[r2SCAN ΔSCF on r2SCAN+rVV10 geometries] W(110) slab with a p(2×1) array of O adatoms in threefold-coordinated hollows (½ monolayer), surface W atom (bonded to 2 O, H and 10 W; 1.2 Å below the adsorbate-free surface's top heavy atom; one of 2 alike) beside the adsorbed product of the step H2 → H* + H* (H2 dissociates at a bond to H), coverage 0.88 per nm² (remark: its lab check passed, but had no case like this; the product may have lower forms): W 4f7/2 core-level binding energy relative to E_F (calibrated against one experimental peak) = 31.81 eV, W 4f7/2 binding energy shift relative to the substrate peak = 0.42 eV, W 4f7/2 CLS in the initial-state approximation, relative to the substrate peak = 0.55 eV, final-state relaxation term in BE(W 4f7/2) − BE(substrate W 4f7/2) = -0.13 eV